Computed values

- K4AuBr2Cl [P2/m]: LDA volume per atom 31 Å^3/atom
- fcc Ca, uniaxially strained by -1.5% along [111]: SCAN ρλ figure of merit for basal-plane transport 12.87 10⁻¹⁶ Ω m², ρλ product along [001] 11.82 10⁻¹⁶ Ω m²
- Mg2SiGeO6 [C2/m]: rigid-ion Morse (force field) bulk elastic modulus 203 GPa
- La₂NiAg [P4/mmm]: rSCAN volume per atom 25 Å^3/atom
- Cu3Au-type VPt₃, uniaxial [111] strain of +2%, laterally clamped: r2SCAN+SOC computed E_g 0.0 eV
- CuIn₃Sb₂Te₂ [P4̄m2], uniaxially strained by -2% along [100]: GGA-PBEsol lowest zone-center optical phonon frequency (negative if imaginary) 31.85 cm-1
- YCuInAl₄ [P4/mmm]: SevenNet-l3i5 (machine-learned potential) (remark: without LO-TO splitting) highest optical phonon frequency at Γ 308 cm-1
- SrCoRuGe₂ [I4̄m2]: GAM volume per atom 19 Å^3/atom
- SrPd₂GeP [I4mm]: r²SCAN formation enthalpy -0.8 eV atom⁻¹
- YGe₃ [Cmcm], ε_biax = +2.4% in the (010) plane: rev-vdW-DF2 (remark: without LO-TO splitting) highest optical phonon frequency at Γ 232 cm-1
- Cs₂NaTaSe₄ [I4̄2m]: r²SCAN hole effective mass m_h* harmonically averaged over directions 1.378 m0
- Pd6CuNiZn4 [I4/mmm]: r²SCAN (remark: doubtful: a missing or small moment may come from starting with too little spin, or none) volume per atom 14 Å^3/atom